[LAK] HfMo₂ intermetallic (space group Fd3̄m), crystal structure from r2SCAN: mean Fermi velocity = 6.67 ×10⁵ m/s
[LAK on r2SCAN geometries] beta-Ga₂O₃ (C2/m) containing 1.6×10²¹ hafnium atoms per cubic centimeter in place of 4.17% of its gallium atoms, neutral dopants periodically arranged on C_s sites with 6-fold oxygen coordination, undoped lattice constants from r2SCAN, SOC omitted (remark: not checked against measurements): dopant scattering potential for electrons (rms matrix element times cell volume, between states 0.67 Å⁻¹ apart and 1.21 eV from the band edge) = 5 eV Å³
[ωB97M-V/SMD//B3LYP-D4 with 12 explicit outer waters] aqueous half-reaction [MoF3(OH)(H2O)2] + H⁺ + e⁻ ⇌ [MoF3(H2O)3] (remark: the method's mean absolute error on like measurements is 0.19 V): standard reduction potential vs SHE = 0.37 V
[harmonic transition-state theory on r2SCAN+rVV10//rev-vdW-DF2] HCOOH* → CHOH* + O* on Mo(110) with 6.2 × 10¹⁴ O atoms/cm² present beforehand, slab area 1.12 × 10⁻¹⁴ cm² per cell (remark: the same calculation in rev-vdW-DF2 missed its lab check on clean surfaces' barriers; the barrier may be too high, as the path starts above the reactants' lowest state; any barrier to entering the layer is left out): log10 of the reaction probability per collision from the gas (300 °C, if the layer doesn't block it) = 0.0
[rev-vdW-DF2] OH-terminated α-cristobalite SiO₂(101) with 4.9 single Si-OH groups per nm², band of the Si-C stretch of CH2 bonded to C and Si (mixed with the skeletal bend at Si bonded to C, two Cl and O; symmetric Si-O stretch of O bonded to two Si; one mode per cell) at the reacting site after the step O-H* + Si(nPr)Cl3 → O-Si(nPr)Cl2* + HCl, computational cell 1.6 nm² in area (remark: such values missed their lab check in r2SCAN+rVV10; the product may have lower forms): harmonic wavenumber = 762 cm-1
[r2SCAN+rVV10] otherwise clean Si(001)-(2×1) with one subsurface P atom directly below the reaction site, reaction PH2* → PH* + H* (decomposition of an adsorbed fragment; the group's H moves to a surface Si atom that is two bonds from its site, and its P atom bonds to a surface Si atom that is two bonds from its site) at the two atoms of one dimer (Si-PH2 and Si-H), slab model with a 2.36 nm² lateral cell (remark: a bare dimer is flat rather than buckled in some state): length of the new H-Si bond in the product = 1.49 Å, length of the new P-Si bond in the product = 2.42 Å
[HSE06 on r2SCAN geometries] InGaZnO₄ in a low-density amorphous state at 5.24 g/cm³, O atom (bonded to 2 Ga and 1 Zn at 1.83 to 2.03 Å), no defects, quench #4 (remark: such values missed their lab check; a learned potential made the glass; the sign means little, as η is near 1): quadrupole coupling C_Q of ¹⁷O = -4.26 MHz
[B3LYP-D4/C-PCM with no outer waters] aqueous [CdF₃(H₂O)₂]⁻ ion, distorted trigonal bipyramidal, singlet: O-H bond length of the most positive H = 0.971 Å, zero-point energy = 133.5 kJ/mol, coordination number of Cd = 5